Calculated properties

| Crystal | Space group | System | Theory | Remark | Result | experiment |
|---|---|---|---|---|---|---|
| La-Ag-Al compound LaAg₃Al₂ | P6/mmm, No. 191 | Al-site In (InAl), sublattice concentration 1/12 | r2SCAN+D3(BJ) | - | ΔE_sub 0.18 eV | - |
| SrCa3O4 | Pm-3m | Rb substituting for Sr, 1 in 8 | DSH | doubtful: the k-mesh, or the interpolation on it, may be too coarse | theoretical largest spacing between adjacent energy levels near the Fermi level 3.561 eV | - |
| Cd3Hg3SeTe5 | Pmm2 | neutral Hg vacancy (site 3 of 3), 24-atom cell, from the pure elements | r²SCAN | - | E_form 2.12 eV | - |
| Ag₂HgSiSe₃Te (010) | Cm, No. 8 | 16.7 Å thick film | PET-OMAD-S (machine-learned potential) | - | γ_surf 0.27 J m-2 | - |
| Ga5AlAsSb5 | Pm | Ge substituting for Ga (site 5 of 5), 1 in 20 | PET-OMat-S+D3(BJ) (machine-learned potential) | - | ΔE_sub 0.85 eV | - |
| La2PbTiO6 | R3 | Cu substituting for Pb, 1 in 4 | r²SCAN | - | a-axis lattice constant 5.866 angstrom; c 15.17 angstrom; mean dopant-site bond length (CN = 3) 1.906 angstrom; ΔV_atom/V_atom -2.857 % | - |
| Mn-Ir compound Mn₅Ir | P-62m, No. 189 | (10-10)-oriented surface, 11.3 Å thick film | GGA-PBEsol | - | average nearest-neighbor distance ⟨dNN⟩ 2.371 angstrom; slab thickness between the outermost nuclei 9.816 angstrom; minimum nearest-neighbour distance 2.216 angstrom | - |
| GeBi₂Te₄ | R-3m, No. 166 | Bi-site Re (ReBi), sublattice concentration 1/8 | HISS | - | theoretical largest spacing between adjacent energy levels near the Fermi level 0.352 eV; theoretical energy gap between occupied and unoccupied states 0.352 eV; total spin moment per cell 2 μB; largest local spin magnetic moment μ_spin 1.581 μB | undoped GeBi2Te4 (R-3m): band gap = 0.18 eV |